With rev-vdW-DF2, we obtain for the reaction Al(CH3CH(CH2)CH3)I* → Al(CH3CH(CH2)CH3)* + I* on Al/Cu-terminated θ-CuAl2(101) (remark: this method puts whole depositions too far uphill) a ΔE of reaction with adsorbates at infinite separation of -0.10 eV.
Calculations on the reaction Ge-S + HCl → Ge-Cl + H-S of one molecule with one Ge-S bond in a-GeS<sub>2</sub> (at one 2.35 Å bond picked for a low transition state, with the attacked Ge bonded to 2 S, and the leaving S to 2 Ge at an angle of 83° to the bond) with PBE0-D3(BJ) on r2SCAN+rVV10 geometries (remark: the same calculation in r2SCAN+rVV10 missed its lab check on reaction energies; a learned potential made the glass; the attacked bond doesn't fully break) yield a reaction energy ΔE referenced to the isolated molecule and the bare glass, negative if favorable of -0.73 eV.
Calculations on the reaction Si-Si + H2S → Si-SH + H-Si of one molecule with one Si-Si bond in hydrogenated amorphous silicon (a-Si:H) containing 10% hydrogen (H<sub>12</sub>Si<sub>108</sub> supercell) (at one 2.29 Å bond picked as typical, with the attacked Si bonded to 1 H and 3 Si, and the leaving Si to 4 Si at angles of 103°, 113° and 123° to the bond) with r2SCAN+rVV10 (remark: this method missed its lab check on reaction energies; a learned potential made the glass; other bonds change too; some cells of the glass have a lower form; the attacked bond doesn't fully break) yield a reaction energy ΔE referenced to the isolated molecule and the bare glass, negative if favorable of 1.32 eV.
With RPBE//r2SCAN+rVV10, we obtain for the etch step (*Ge)GeCl3 + H(g) → *Ge• + GeHCl3(g) (H• breaking the last Ge-Ge back bond) on Ge(111) with one H bonded to every outermost Ge atom (1.25 nm² cell) (remark: not checked against measurements; its electronic state is in doubt) a reaction energy from the separated reactants to the separated products of -1.65 eV, an energy of the adsorbed products relative to the separated reactants, before desorption of -1.47 eV and an E<sub>des</sub> of the gaseous product of -0.17 eV.
With rev-vdW-DF2//r2SCAN+rVV10, we obtain for the ligand transfer F* + AlCl2(CH3) → Cl* + AlFCl(CH3), which hands Cl to a top Hf atom (originally bonded to 5 F and 3 O) on fluorinated monoclinic HfO2(-111), with 18.3 F per nm² (1.31 nm² cell) (remark: not checked against measurements; other bonds change too; the starting site has a lower form; the surface is metastable, as it has a lower form) a reaction energy from the separated reactants to the separated products of 0.46 eV, an energy of the adsorbed products relative to the separated reactants, before desorption of 0.35 eV and an E<sub>des</sub> of the gaseous product of 0.11 eV.
Calculations on the etch step (*N)SiF3 + COF2(g) → *N(COF) + SiF4(g) (COF2 breaking the last Si-N back bond; once the site has reacted with 2 HF; the site also has a dative bond) on β-Si3N4(0001) with 6.0 NH2 and 6.0 NH per nm² (1.50 nm² cell) with RPBE//r2SCAN+rVV10 (remark: not checked against measurements; other bonds change too; the by-product is still bonded; the reference surface relaxed to a lower form) yield a reaction energy ΔE<sub>r</sub> (free reactants to adsorbed products, desorption excluded) of -0.58 eV and a desorption energy of the gas-phase product of -0.74 eV.
Calculations on the reaction Hf(CH3O)(MeCp)2* → Hf(MeCp)2* + CH3O* on Hf/N-terminated HfN(100) with r2SCAN+rVV10//rev-vdW-DF2 (remark: this method puts whole depositions too far uphill) yield a ΔE of reaction with adsorbates at infinite separation of 0.30 eV.
Calculations on the reaction CH3CHCHC(CH3)O* → CH3CCHC(CH3)O* + H* on Al-terminated NiAl(100) with RPBE//rev-vdW-DF2 (remark: not checked against measurements) yield a ΔE of reaction with adsorbates at infinite separation of 0.07 eV.
Calculations on the reaction CH3OH* → CH3O* + H* on Ru(0001) precovered with 5.9 C2H5 per nm² (1.02 nm² cell) with r2SCAN+rVV10//rev-vdW-DF2 (remark: not checked against measurements) yield a ΔE of reaction with adsorbates at infinite separation of -0.43 eV.
Calculations on C–C bond cleavage in C2* to give 2 C* on Rh(100) with r2SCAN+rVV10//rev-vdW-DF2 (remark: not checked against measurements) yield a ΔE of reaction with adsorbates at infinite separation of -2.01 eV.
With r2SCAN+rVV10, we obtain for the reaction OH* + tBuOH → OtBu* + H2O (surface group's replacement) on hydroxylated rutile SnO<sub>2</sub>(110) with 4.7 on-top OH and 4.7 bridging OH per square nanometre (1.29 nm² cell) (remark: not checked against measurements; sensitive to the slab's thickness) a reaction energy from separated reactants to separated products of 0.09 eV.
Calculations on the reaction Ti-O + H2 → Ti-H + H-O of one molecule with one Ti-O bond in amorphous SrTiO3 (at one 1.98 Å bond picked for a low transition state, with the attacked Ti bonded to 5 O, and the leaving O to 3 Ti and 1 Sr at angles of 96°, 107° and 156° to the bond) with r2SCAN+rVV10 (remark: this method missed its lab check on reaction energies; a learned potential made the glass; other bonds change too; the search is unsure in glasses with a metal; reducing the cations instead may be far more favourable; the attacked bond doesn't fully break) yield a reaction energy ΔE referenced to the isolated molecule and the bare glass, negative if favorable of 0.24 eV.
With rev-vdW-DF2, we obtain for Cl migration from CuCl* onto adsorbed Al(N(CH<sub>3</sub>)<sub>2</sub>)2, leaving Al(N(CH<sub>3</sub>)<sub>2</sub>)2Cl* and Cu*, at the Al/Cu-terminated η2-CuAl(001) surface with axes b < c < a (remark: this method puts whole depositions too far uphill) a ΔE of reaction with adsorbates at infinite separation of 0.05 eV.
Calculations on the reaction RuO(OH)* + H* → RuO* + H2O* on Al/Ru-terminated RuAl(110) with r2SCAN+rVV10//rev-vdW-DF2 (remark: this method puts whole depositions too far uphill; the slab's lower magnetic state isn't used) yield a ΔE of reaction with adsorbates at infinite separation of 1.33 eV.
With r2SCAN+rVV10, we obtain for the reaction C2H5* + H* → C2H6(g) (recombinative desorption) at two bonded surface atoms (Ga-C2H5 and P-H) on GaP(110) slab, otherwise clean (1.25 nm² cell) (remark: not checked against measurements) a reaction energy ΔE with the products at infinite separation of 0.19 eV, an energy change to the adsorbed products, before desorption of -0.11 eV and a gaseous product desorption energy of 0.30 eV.
Calculations on N<sub>2</sub>O(ad) → N<sub>2</sub>(ad) + O(ad) on EtCp/Ir(111) (EtCp precoverage 1.9 × 10¹⁴ cm⁻²) (1.61 nm² cell) with rev-vdW-DF2 (remark: not checked against measurements) yield a ΔE of reaction with adsorbates at infinite separation of -1.94 eV.
Calculations on the reaction Si-O + NH3 → Si-NH2 + H-O of one molecule with one Si-O bond in amorphous Hf2Si2O5N2 (at one 1.61 Å bond picked for a low product, with the attacked Si bonded to 3 O and 1 N, and the leaving O to 1 Si and 1 Hf at an angle of 97° to the bond) with r2SCAN on r2SCAN+rVV10 geometries (remark: the same calculation in r2SCAN+rVV10 missed its lab check on reaction energies; a learned potential made the glass; other bonds change too; the search is unsure in glasses with a metal) yield a reaction energy ΔE referenced to the isolated molecule and the bare glass, negative if favorable of 0.10 eV.
Calculations on the ligand transfer F* + Zn(C2H5)2 → C2H5* + ZnF(C2H5), which hands C2H5 to the added Zr atom (originally bonded to 6 F) on β-ZrF<sub>4</sub>(100) carrying one extra ZrF<sub>4</sub> formula unit (1.54 nm² cell) with rev-vdW-DF2//r2SCAN+rVV10 (remark: not checked against measurements; the product has a lower form) yield a reaction energy from the separated reactants to the separated products of 1.50 eV and an E<sub>des</sub> of the gaseous product of 1.87 eV.
With rev-vdW-DF2, we obtain for the reaction CH3I* → CH3* + I* on Co/Si-terminated CoSi2(110) (remark: not checked against measurements) a ΔE of reaction with adsorbates at infinite separation of -1.18 eV.
With r2SCAN+rVV10, we obtain for the reaction Al-O + HCl → Al-Cl + H-O of one molecule with one Al-O bond in amorphous LaAlO3 (at one 1.73 Å bond picked as typical, with the attacked Al bonded to 4 O, and the leaving O to 2 Al and 2 La at angles of 84°, 118° and 131° to the bond) (remark: this method missed its lab check on reaction energies; a learned potential made the glass; other bonds change too; the search is unsure in glasses with a metal; the molecule falls apart with no barrier; the attacked bond doesn't fully break; includes a lasting rearrangement of the glass) a reaction energy ΔE referenced to the isolated molecule and the bare glass, negative if favorable of 0.67 eV.
Calculations on the reaction Ge-O + HCl → Ge-Cl + H-O of one molecule with one Ge-O bond in a-GeO<sub>2</sub> (at one 1.75 Å bond picked as typical, with the attacked Ge bonded to 4 O, and the leaving O to 2 Ge at an angle of 126° to the bond) with r2SCAN on r2SCAN+rVV10 geometries (remark: the same calculation in r2SCAN+rVV10 missed its lab check on reaction energies; a learned potential made the glass) yield a reaction energy ΔE referenced to the isolated molecule and the bare glass, negative if favorable of 0.63 eV.
Calculations on the reaction In-O + HCl → In-Cl + H-O of one molecule with one In-O bond in a-InGaZnO<sub>4</sub> (at one 2.15 Å bond picked as typical, with the attacked In bonded to 5 O, and the leaving O to 1 Ga, 1 Zn and 2 In at angles of 105°, 106° and 120° to the bond) with r2SCAN+rVV10 (remark: this method missed its lab check on reaction energies; a learned potential made the glass; other bonds change too; the search is unsure in glasses with a metal; the molecule falls apart with no barrier) yield a reaction energy ΔE referenced to the isolated molecule and the bare glass, negative if favorable of 0.88 eV.
Calculations on the reaction Se-Se + H2S → Se-SH + H-Se of one molecule with one Se-Se bond in amorphous GeSe2 (at one 2.36 Å bond picked as typical, with the attacked Se bonded to 1 Se and 1 Ge, and the leaving Se to 1 Ge and 1 Se at an angle of 98° to the bond) with r2SCAN on r2SCAN+rVV10 geometries (remark: the same calculation in r2SCAN+rVV10 missed its lab check on reaction energies; a learned potential made the glass) yield a reaction energy ΔE referenced to the isolated molecule and the bare glass, negative if favorable of 0.66 eV.
Calculations on the etch step ClF3(g) → ClF (on 1 N) + 2 F (each on 1 Ga) (ClF3 breaking its Cl-F bond) on clean GaN(10-10) surface (0.99 nm² cell) with r2SCAN+rVV10 (remark: not checked against measurements; the path was followed in a higher electronic state) yield an energy of reaction (infinitely separated reactants to product) of -5.02 eV.